Task: estimate the r2SCAN result for an In atom (bonded to 5 O and 1 H; to 6 O without the defect; 2.13 Å from the defect) at an O vacancy holding one H (charge +1; as H on metal; the missing O was bonded to 3 In and 1 Zn; nearest metals Zn at 1.8 Å, In at 2.1 Å, In at 2.3 Å, In at 2.6 Å and In at 3.4 Å) in non-crystalline In-Zn oxide of metal composition In:Zn = 2:1 (remark: not checked against measurements; a learned potential made the glass; without the cell's charged background, about 0.2 eV higher per unit of positive charge; with the core hole its sign may differ).
Answer: initial-state In 1s binding-energy shift (relative to its element's mean in the defect-free film) -0.15 eV and initial-state In 1s binding-energy shift (relative to the same atom without the defect) 0.30 eV

Q: What does r2SCAN give for an In atom (bonded to 5 O; 2.81 Å from the defect) at an O vacancy holding one H (charge -1; as H on metal; the missing O was bonded to 3 In and 1 Ga; nearest metals Zn at 1.4 Å, In at 1.8 Å, In at 2.3 Å, Ga at 3.0 Å and Ga at 3.5 Å) in amorphous InGaZnO4 of low density (5.53 g/cm³) (remark: not checked against measurements; a learned potential made the glass; metals trap two of the electrons, and in HSE06 such forms are almost never as stable as charge +1; includes a lasting rearrangement of the glass; without the cell's charged background, about 0.2 eV higher per unit of positive charge; with the core hole its sign may differ)?
A: The initial-state In 1s binding-energy shift (relative to its element's mean in the defect-free film) is 0.06 eV and the initial-state In 1s binding-energy shift (relative to the same atom without the defect) is -0.06 eV.

Task: estimate the r2SCAN result for an In atom (bonded to 6 O; 2.79 Å from the defect) at an O vacancy holding two H (charge +2; as one H on metal and a hydroxyl; the missing O was bonded to 4 In; nearest metals In at 2.1 Å, In at 2.2 Å, In at 2.3 Å, In at 2.3 Å and In at 3.4 Å) in amorphous 10:1:1 indium-gallium-zinc oxide (remark: not checked against measurements; a learned potential made the glass; without the cell's charged background, about 0.2 eV higher per unit of positive charge; with the core hole its sign may differ).
Answer: initial-state In 1s binding-energy shift (relative to its element's mean in the defect-free film) 0.17 eV and initial-state In 1s binding-energy shift (relative to the same atom without the defect) 0.05 eV

Task: estimate the r2SCAN result for an In atom (bonded to 5 O; 3.82 Å from the defect) at an O vacancy holding one H (charge +1; as H on metal; the missing O was bonded to 3 In and 1 Zn; nearest metals Zn at 1.9 Å, In at 2.2 Å, In at 2.4 Å, In at 2.6 Å and In at 3.5 Å) in amorphous 2:1:1 indium-gallium-zinc oxide (remark: not checked against measurements; a learned potential made the glass; without the cell's charged background, about 0.2 eV higher per unit of positive charge; with the core hole its sign may differ).
Answer: initial-state In 1s binding-energy shift (relative to its element's mean in the defect-free film) 0.06 eV and initial-state In 1s binding-energy shift (relative to the same atom without the defect) 0.00 eV

Q: What does r2SCAN give for an In atom (bonded to 6 O; 3.93 Å from the defect) at interstitial H (charge +1; as a hydroxyl; nearest metals Zn at 2.4 Å, Zn at 2.6 Å, In at 2.6 Å, In at 2.8 Å and In at 3.0 Å) in non-crystalline In-Zn oxide of metal composition In:Zn = 1:1 (remark: not checked against measurements; a learned potential made the glass; without the cell's charged background, about 0.2 eV higher per unit of positive charge; with the core hole its sign may differ)?
A: The initial-state In 1s binding-energy shift (relative to its element's mean in the defect-free film) is 0.12 eV and the initial-state In 1s binding-energy shift (relative to the same atom without the defect) is 0.39 eV.

Task: estimate the r2SCAN result for an In atom (bonded to 5 O; 2.81 Å from the defect) at interstitial H (charge +1; as a hydroxyl; nearest metals In at 2.5 Å, In at 2.6 Å, In at 2.8 Å, In at 2.9 Å and In at 2.9 Å) in non-crystalline In-Ga oxide of metal composition In:Ga = 3:1 (remark: not checked against measurements; a learned potential made the glass; without the cell's charged background, about 0.2 eV higher per unit of positive charge; with the core hole its sign may differ).
Answer: initial-state In 1s binding-energy shift (relative to its element's mean in the defect-free film) 0.09 eV and initial-state In 1s binding-energy shift (relative to the same atom without the defect) 0.04 eV

Task: estimate the r2SCAN result for an In atom (bonded to 5 O; 2.90 Å from the defect) at interstitial H (charge -1; as a hydroxyl; nearest metals Zn at 2.4 Å, In at 2.6 Å, In at 2.7 Å, In at 2.7 Å and In at 2.8 Å) in amorphous 5:1:3 indium-gallium-zinc oxide (remark: not checked against measurements; a learned potential made the glass; it may ionize in a larger cell; metals trap two of the electrons, and in HSE06 such forms are almost never as stable as charge +1; without the cell's charged background, about 0.2 eV higher per unit of positive charge; with the core hole its sign may differ).
Answer: initial-state In 1s binding-energy shift (relative to its element's mean in the defect-free film) -0.12 eV and initial-state In 1s binding-energy shift (relative to the same atom without the defect) 0.07 eV

Task: estimate the r2SCAN result for an In atom (bonded to 4 O and 1 H; to 5 O without the defect; 2.02 Å from the defect) at interstitial H (charge -1; as H on metal; nearest metals In at 1.8 Å, In at 2.0 Å, Ga at 2.8 Å, Zn at 3.3 Å and Zn at 3.4 Å) in amorphous In-Ga-Zn oxide (In:Ga:Zn = 4:2:3) (remark: not checked against measurements; a learned potential made the glass; usually not the lowest form at this charge; includes a lasting rearrangement of the glass; without the cell's charged background, about 0.2 eV higher per unit of positive charge; with the core hole its sign may differ).
Answer: initial-state In 1s binding-energy shift (relative to its element's mean in the defect-free film) 0.05 eV and initial-state In 1s binding-energy shift (relative to the same atom without the defect) 0.26 eV

Q: What does r2SCAN give for an In atom (bonded to 5 O and 1 H; to 5 O without the defect; 2.11 Å from the defect) at an O vacancy holding two H (charge +2; as one H on metal and a hydroxyl; the missing O was bonded to 3 In and 1 Zn; nearest metals Zn at 1.9 Å, In at 2.1 Å, In at 2.2 Å, In at 2.4 Å and In at 3.6 Å) in amorphous In-Ga-Zn oxide (In:Ga:Zn = 4:1:1) (remark: not checked against measurements; a learned potential made the glass; without the cell's charged background, about 0.2 eV higher per unit of positive charge; with the core hole its sign may differ)?
A: The initial-state In 1s binding-energy shift (relative to its element's mean in the defect-free film) is 0.55 eV and the initial-state In 1s binding-energy shift (relative to the same atom without the defect) is 0.35 eV.

Task: estimate the r2SCAN result for an In atom (bonded to 5 O and 1 H; to 6 O without the defect; 2.04 Å from the defect) at an O vacancy holding one H (charge +1; as H on metal; the missing O was bonded to 2 In and 1 Ga; nearest metals Ga at 1.8 Å, In at 2.1 Å, In at 2.2 Å, Ga at 3.1 Å and Ga at 3.2 Å) in amorphous 1:3:2 indium-gallium-zinc oxide (remark: not checked against measurements; a learned potential made the glass; without the cell's charged background, about 0.2 eV higher per unit of positive charge; with the core hole its sign may differ).
Answer: initial-state In 1s binding-energy shift (relative to its element's mean in the defect-free film) 0.76 eV and initial-state In 1s binding-energy shift (relative to the same atom without the defect) 0.56 eV

Task: estimate the r2SCAN result for an In atom (bonded to 6 O; 3.74 Å from the defect) at an O vacancy holding two H (charge +2; as one H on metal and a hydroxyl; the missing O was bonded to 2 In and 2 Zn; nearest metals In at 2.0 Å, Zn at 2.2 Å, In at 2.4 Å, Zn at 2.7 Å and Zn at 3.1 Å) in amorphous 3:1:1 indium-gallium-zinc oxide (remark: not checked against measurements; a learned potential made the glass; without the cell's charged background, about 0.2 eV higher per unit of positive charge; with the core hole its sign may differ).
Answer: initial-state In 1s binding-energy shift (relative to its element's mean in the defect-free film) 0.31 eV and initial-state In 1s binding-energy shift (relative to the same atom without the defect) 0.09 eV

Task: estimate the r2SCAN result for an In atom (bonded to 6 O; 3.55 Å from the defect) at an O vacancy holding one H (charge +1; as H on metal; the missing O was bonded to 3 In and 1 Zn; nearest metals Zn at 1.7 Å, In at 2.2 Å, In at 2.5 Å, In at 2.6 Å and In at 3.4 Å) in amorphous 3:1:2 indium-gallium-zinc oxide (remark: not checked against measurements; a learned potential made the glass; includes a lasting rearrangement of the glass; without the cell's charged background, about 0.2 eV higher per unit of positive charge; with the core hole its sign may differ).
Answer: initial-state In 1s binding-energy shift (relative to its element's mean in the defect-free film) 0.18 eV and initial-state In 1s binding-energy shift (relative to the same atom without the defect) 0.03 eV